First-principles data

## tetragonal RbMgCuTe2 (space group I-4m2)
PBEsol results
lowest optical phonon at the zone centre (negative if imaginary): 58.36 cm⁻¹
mean electronic relative permittivity: 6.491
long-wavelength refractive index (mean over directions): 2.548